Within optB88-vdW//rev-vdW-DF2, *CH3CNC + *O → *CH2CNC + *OH on Ru(10-15) (remark: the same calculation in rev-vdW-DF2 missed its lab check) is found to have an energy barrier measured from the isolated adsorbed reactants of 1.66 eV. Within r2SCAN+rVV10//rev-vdW-DF2, the reaction Al(Me-amd)I* → AlI* + Me-amd* on Al/Ni-terminated NiAl(110) (Me-amd: N,N'-dimethylacetamidinate) (remark: the same calculation in rev-vdW-DF2 missed its lab check; only an estimate, as no saddle converged; the top lies below the separated reactants or products) is found to have a forward activation barrier from the adsorbed reactant of 0.51 eV. Within r2SCAN ΔSCF, Si substituting for Hf paired with an O interstitial in hafnium zirconium oxide (HfZrO4) in Pc, #7 (polar orthorhombic phase, Hf and Zr in alternate (001) planes, charge 0, atom: O with 1 O at 1.44 Å, 1 Si at 1.74 Å and 1 Zr at 2.80 Å, part of the defect) (remark: such values missed their lab check) is found to have an O 1s XPS chemical shift vs. the mean of all oxygen sites in the defect-free crystal of 1.84 eV, an initial-state term of ΔE_B(O 1s) (reference: mean over O sites in the perfect lattice) of 1.37 eV and a final-state contribution to the O 1s core-level shift relative to the average over O sites in the perfect crystal of 0.47 eV. Within LAK on r2SCAN geometries, Si3Ge (P-4m2) doped with antimony to 7.5×10²⁰ cm⁻³ (2.08% of the silicon sites) (ordered alloy, periodic array of neutral dopants, site beside 2 Si and 2 Ge, at the undoped r2SCAN lattice, site symmetry mm2, no spin-orbit coupling) (remark: not checked against measurements; another form is close in energy, and other methods may prefer it) is found to have a doping-induced valence band edge shift (aligned at the host cores) of -0.040 eV, a valence-band-edge spectral weight after doping of 99 %, a Sb-projected weight of the valence-band edge of 2.8 %, a change in CBM energy due to doping, with the host atom cores as reference of -0.055 eV, a CBM spectral weight of 99 % and an atom-projected weight of Sb at the conduction band edge E_C of 3.9 %. A surface N atom (bonded to 2 Si, and to In of the adsorbate; 0.2 Å below the adsorbate-free surface's top heavy atom) beside intact adsorbed InMe3 on bare β-Si3N4(0001) (coverage 0.67 per nm²) was studied in r2SCAN on r2SCAN+rVV10 geometries (remark: the surface is metastable, as it has a lower form; partly dissociated, with a bond stretched by over 18%; at best metastable, as a reacted form is lower), where its Bader atomic charge q(N) in the electronic ground state equals -2.11 e and its final-state Bader charge of N, including the core-hole charge equals -1.63 e. polar orthorhombic (Pca21) Hf0.5Zr0.5O2 with Ca on 6.25% of the cation sites and W on 6.25% of the cation sites (stress-free, one quasi-random Hf14Zr14Ca2W2O64 cell) was studied in GGA-PBEsol (remark: not checked against measurements), where its ε_∞ (mean) equals 5.41. o-Hf0.5Zr0.5O2 (Pca2₁, polar) ((001) epitaxial film, biaxial strain of 0%, alloy modelled by one Hf16Zr16O64 SQS, spatially uniform switching by oxygen transit through the metal planes, via Pbcm) was studied in r²SCAN (remark: the same calculation in r2SCAN+rVV10 missed its lab check; real films switch at far lower fields), where its homogeneous-switching coercive field from the path's steepest slope, forward equals 16.7 MV/cm and its intrinsic E_c from the steepest slope of the path (backward) equals 16.7 MV/cm. the gas-phase reaction NbCl5 + HF → NbFCl4 + HCl was studied in transition-state theory on PBE0-D3(BJ) (remark: not checked against measurements; the barrier from the reactants' complex may be much higher), where its log10 of the reaction frequency per molecule (s⁻¹) in 100 Pa of co-reactant at 200 °C equals 2.5, its log10 of the reaction frequency per molecule (s⁻¹) in 100 Pa of co-reactant at 300 °C equals 2.6 and its log10 of the reaction frequency per molecule (s⁻¹) in 100 Pa of co-reactant at 400 °C equals 2.7. Within PBEsol ΔSCF on r2SCAN+rVV10 geometries, an N atom (in C3H10NOSi; bonded to 2 C and Si; accepting an H bond from O) of the adsorbed product of the step O-SiMe2(NMe2)* + H2O → O-SiMe(NMe2)(OH)* + CH4 (earlier: SiMe2(NMe2)2 binds at O-H and loses NMe2 as HNMe2) on (101) face of alpha-cristobalite SiO2 carrying 4.9 hydroxyls per square nanometre as single silanols (coverage = 0.61/nm2) (remark: not checked against measurements; the product may have lower forms) is found to have a N 1s core-level binding energy minus that of N bonded to 2 C and one Si in SiMe2(NMe2)2(g) of 0.59 eV. Within GGA-PBEsol, anatase TiO2:Te (1 Te_Ti per 8 f.u.) (stress-free, space group Cm, the ideal anatase cell's axes a ≤ b, single domain at 0 K and fixed strain) (remark: the same calculation in r2SCAN+rVV10 missed its lab check; functionals disagree on whether it's polar; the cell is polar, so this may be a frozen ferroelectric's response; the gap is narrow, which makes responses unsure) is found to have a lowest principal value of the static dielectric constant κ of 31.1, a second-largest eigenvalue of the total (electronic + ionic) dielectric tensor of 87.5 and a largest principal component of the total (electronic + ionic) static dielectric tensor of 89.8. Within r2SCAN molecular dynamics, the recoil ejection of W from the surface of bare W(110) surface (topmost W, 10-fold coordinated to W atoms of the surface, recoiling along the outward normal with an initial 11.18 eV, lateral cell area 0.85 nm², 0 K, single MD trajectory) is found to have a normal kinetic energy of the W atom at 15.94 fs of 10.00 eV, a normal kinetic energy of the W atom at 33.28 fs of 8.29 eV, a normal kinetic energy of the W atom at 49.12 fs of 6.75 eV, a normal kinetic energy of the W atom at 70.85 fs of 4.85 eV, a normal kinetic energy of the W atom at 96.8 fs of 3.26 eV and a normal kinetic energy of the W atom at 123.11 fs of 2.20 eV. Within PBEsol on r2SCAN+rVV10 geometries, a freestanding HfO2 membrane with (110) faces and 8 cation layers, derived from the polar oIII polymorph (Pca2_1) (polar axis along c, 5 H2O adsorbed on each surface per 36 Å² cell) (remark: the same calculation in r2SCAN+rVV10 missed its lab check) is found to have a surface energy per unit area (mean of both faces, relative to the crystal and free H2O at 0 K) of -1.01 J m⁻² and an energy of adsorption on the initially bare film, per H2O (negative when energetically favoured) of -1.225 eV. Within ωB97X-D3(BJ), gaseous MeNHNH2⁺ (doublet, cation of: methylhydrazine) is found to have a Hirshfeld charge of the CH3 group of 0.29 e, a Hirshfeld charge of the NH group of 0.27 e, a Hirshfeld charge of the NH2 group of 0.44 e, a Hirshfeld spin density on the CH3 group of 0.07, a Hirshfeld spin density on the NH group of 0.49 and a Hirshfeld spin density on the NH2 group of 0.44. an Re atom dissolved interstitially in amorphous Ta36Si14N50 (relaxed from the largest voids, site-averaged) was studied in r²SCAN (remark: not checked against measurements; a learned potential made the glass; the glass settled further at some sites), where its solution energy with respect to elemental bulk Re equals 0.95 eV. Within r2SCAN+rVV10, a surface Ti atom (bonded to 7 Si, and to O of the adsorbate; 0.1 Å below the adsorbate-free surface's top heavy atom) beside reacted NO (split into N (on Si and Ti) and O (on Si and Ti)) on clean C54-TiSi2(001) slab (coverage = 0.64/nm2) (remark: the thin slab distorts; the surface is metastable, as it has a lower form; other products may be lower) is found to have a smallest bonded Ti–Si distance of 2.51 Å, a longest Ti-Si bond distance of 2.82 Å and a Ti–O bond length to the adsorbate of 2.19 Å. Within rev-vdW-DF2, PO adsorbed on Rh(111) is found to have an adsorbate net charge from Bader charge analysis of 0.06 e, a work function shift on adsorption at 1 adsorbate per 1.01 nm² of 0.69 eV and a largest harmonic frequency of the adsorbed species of 1206 1/cm. Within GGA-PBEsol, the Ni adatom on Al/Ni-terminated D513 Ni2Al3(01-11) (lowest-energy termination, no surface reconstruction) (remark: not checked against measurements; a lower form of the defect may exist; this ideal face wouldn't be stable in equilibrium) is found to have an E_form^eff (T = 300 °C, vs. bulk crystal at exact stoichiometry) of 1.38 eV. Within GGA-PBEsol, interstitial H at the Σ9 (221)[1-10] symmetric tilt grain boundary in fluorite CoSi2 (one impurity atom per 1.27 nm²) (remark: not checked against measurements) is found to have an effect of solute on work of separation, per solute atom, Rice-Wang (positive = cohesion-enhancing, negative = embrittling), ground-state solute site on either fracture surface of -0.52 eV. An O vacancy (charge +1; the missing O was bonded to 2 In and 1 Ga; nearest metals Ga at 1.8 Å, In at 2.3 Å, In at 2.6 Å, Zn at 2.7 Å and Ga at 3.1 Å) in low-density non-crystalline InGaZnO4 (mass density 4.75 g/cm³) was studied in LAK on r2SCAN geometries (remark: not checked against measurements; a learned potential made the glass; this form is never the stable one in HSE06), where its standard deviation σ of the entire In, Ga and H hyperfine pattern in ESR equals 76.1 mT, its standard deviation of the full EPR spectrum due to In, Ga and H hyperfine splittings excluding the largest-contributing nucleus equals 23.2 mT and its spin delocalization (participation ratio, fraction of the ~170-atom cell) equals 0.041. The band of the bend of SiH bonded to three Si (mixed with the twist of SiH2 bonded to C and Si; 5 modes per cell) at the reacting site before the step SiH2CH3* → SiH* + CH4(g) (at two bonded surface atoms (Si-SiH2CH3 and Si-H)) on otherwise H-covered Si(110) (1.3 nm² cell) was studied in rev-vdW-DF2 (remark: not checked against measurements), where its out-of-plane IR intensity per cell equals 2.1 km/mol. The reaction [C6H5N]H* + Hf(NMe2)4 → [C6H5N]Hf(NMe2)3* + HNMe2 (Hf(NMe2)4 = tetrakis(dimethylamido)hafnium) at a full inhibitor layer of aniline (bound by aniline + OH* → C6H6N* + H2O; 2.7 per nm²), less one molecule per cell, on amorphous MoO3 with 4.1 OH per nm² (a model of molybdenum's native oxide) (1.46 nm² cell, gas at 10 Pa) was studied in transition-state theory on rev-vdW-DF2//r2SCAN+rVV10 (remark: not checked against measurements; a higher saddle may lie on the way; a structure isn't fully relaxed; from a constrained structure, not a true saddle; its electronic state is in doubt; one patch of a glass that a learned potential made; with estimated vibrations), where its log10(r_net / s⁻¹) per site at 150 °C, competing reactions neglected equals -0.7, its log10(r_net / s⁻¹) per site at 250 °C, competing reactions neglected equals -1.1 and its log10(r_net / s⁻¹) per site at 350 °C, competing reactions neglected equals -1.4. Within HSE, strontium calcium indium germanide (SrCa2In2Ge) in Cmcm, #63 (r²SCAN geometry, a < b < c setting) is found to have a product of bulk resistivity and electron mean free path for current along a, with constant mean free path of 14.5 ×10⁻¹⁶ Ω m², a ρ₀λ product along b (constant mean free path approximation) of 96.0 ×10⁻¹⁶ Ω m², a ρ₀λ product along c (constant mean free path approximation) of 117 ×10⁻¹⁶ Ω m² and a product of bulk resistivity and electron mean free path ρ_0λ (constant λ, conductivity averaged over directions) of 34.0 ×10⁻¹⁶ Ω m². Within r²SCAN, an O atom (neighbours Ga at 1.78 Å (which has 4 O), Ga at 1.78 Å (4 O); 3.63 Å from the defect) at an O vacancy (charge 0; the missing O was bonded to 3 Ga; nearest metals Ga at 1.3 Å, Ga at 1.7 Å, Ga at 2.4 Å, Ga at 3.3 Å and Ga at 3.7 Å) in amorphous Ga2O3 (remark: not checked against measurements; a learned potential made the glass; with the core hole its sign may differ) is found to have an O 1s XPS binding energy shift (initial-state approximation) referenced to the mean of all O sites in the defect-free film of -0.95 eV and an O 1s binding energy shift without final-state effects, relative to the same atom in the absence of the defect of -1.20 eV. the homogeneous gas-phase protolytic reaction between SiH3N(CH3)2 and HCOOH producing SiH3OCHO and HN(CH3)2 was studied in PBE0-D3(BJ)//ωB97X-D3(BJ), where its ΔH_rxn at 298 K equals -28.5 kJ/mol. Within GGA-PBEsol, monoclinic Hf0.5Zr0.5O2, space group P21/c, with Ge substituted on 3.12% of the cation sublattice (fully relaxed Zr16Hf15GeO64 supercell, one special quasi-random structure) (remark: not checked against measurements) is found to have a short lattice constant of the pseudocubic cell of 5.106 Å, an intermediate pseudocubic lattice parameter of 5.171 Å and a largest of the three pseudocubic cell lengths of 5.298 Å. Within LDA, polar orthorhombic (Pca21) ZrO2 with Ge on 6.25% of the cation sites ((001) film, ε_xx = ε_yy = +1%, single SQS cell (Zr30Ge2O64), lowest unconstrained switching pathway found, 32 f.u. switched) (remark: not checked against measurements) is found to have a switching barrier E_b of 8.2 meV per formula unit. the unimolecular decomposition of OAc(g) to CH3CO(g) and O(g) (parent molecule: the neutral radical of the acetato ligand) was studied in CCSD(T)//ωB97X-D3(BJ) (remark: not checked against measurements), where its bond dissociation energy (BDE) at 0 K equals 4.31 eV. the gas-phase reaction W(OH)6 → W(OH)5 + OH was studied in ωB97M-V//PBE0-D3(BJ) (remark: not checked against measurements), where its bond strength as the dissociation enthalpy at T = 298 K equals 309.0 kJ/mol, its free energy change ΔG for the reaction at 298 K, 1 bar equals 258 kJ/mol, its free energy change ΔG for the reaction at 500 K, 1 bar equals 224 kJ/mol and its free energy change ΔG for the reaction at 700 K, 1 bar equals 191 kJ/mol. CH2CCCHCHCHCC adsorbed on Al/Ir-terminated IrAl(110) was studied in optB88-vdW//rev-vdW-DF2 (remark: the same calculation in rev-vdW-DF2 missed its lab check), where its energy of formation from CH4(g) and H2(g) equals 9.99 eV. A substitutional Rh impurity in Nb in Im-3m, #229 was studied in PBEsol + defect scattering theory, where its residual resistivity per atomic percent in the dilute limit equals 1.88 μΩ cm per at.%. the vapor-phase conversion of IrF6 to Ir(N(CH3)2)F5 by protonolysis with HN(CH3)2 (byproduct HF) was studied in transition-state theory with Eckart tunneling on r2SCAN-D4//ωB97X-D3(BJ) (remark: the same calculation in ωB97M-V missed its lab check on rates; needs a change of spin, so may be far slower; strong spin-orbit coupling is left out), where its log10 k at 100 °C (quartet path, high-pressure limit, k in cm³ molecule⁻¹ s⁻¹) equals -20.2, its log10 k at 200 °C (quartet path, high-pressure limit, k in cm³ molecule⁻¹ s⁻¹) equals -18.5, its log10 k at 300 °C (quartet path, high-pressure limit, k in cm³ molecule⁻¹ s⁻¹) equals -17.4 and its log10 k at 400 °C (quartet path, high-pressure limit, k in cm³ molecule⁻¹ s⁻¹) equals -16.5. The reaction O-H* + O-SiMe2(NMe2)* → (O)2SiMe2* + HNMe2 (later ligand exchange; following O-H* + SiMe2(NMe2)2 → O-SiMe2(NMe2)* + HNMe2; the grafted Si is bonded to one O of the surface) on α-phase Al2O3(0001) surface after hydroxylation, with an areal density of bridging OH of 15.3 nm⁻² (1.37 nm² supercell) was studied in r2SCAN+rVV10, where its transition-state interatomic distance of the H–N bond made in the reaction equals 1.08 Å, its transition-state interatomic distance of the Si–O bond made in the reaction equals 2.52 Å, its TS bond length of the O–H bond that is cleaved equals 1.53 Å, its TS bond length of the Si–N bond that is cleaved equals 1.93 Å and its lower bound on ν‡ (imaginary mode, absolute value) equals 161 1/cm.